First-principles data

| Formula | Symmetry | Case | Functional | Remark | CBM depth below vacuum [eV] |
|---|---|---|---|---|---|
| In3Ga3SSe5 | Cm | sheet, 2 layers | HSE06+D3 | doubtful | 3.99 |
| Ga$_{2}$N$_{7}$Sc$_{5}$ | C2/m | (100)-oriented surface, 9.8 Å film | r²SCAN | - | 3.73 |